First-principles data

crednerite CuMnO2; spin-polarised G₀W₀@HSE06 (with PBEsol+U's spin-orbit coupling added); splitting between majority- and minority-spin CBMs (HSE06-based G0W0, SOC included): 0.00 eV; E_g (HSE06+G0W0+SOC): 2.06 eV; energy of the lowest unoccupied d state above the CBM (G0W0 on HSE06, with SOC): 0.00 eV
BaLu2Te4 in Pnma; r2SCAN; bulk modulus B: 44 GPa
GeSSc2 in R-3m; the RPA on formation and cohesion (on r²SCAN's orbitals); RPA atomization energy per atom: 5.06 eV atom⁻¹; RPA-calculated E_form: -1.44 eV atom⁻¹
B3Ca5FO9 in Cm; HSE06; calculated bandgap: 6.04 eV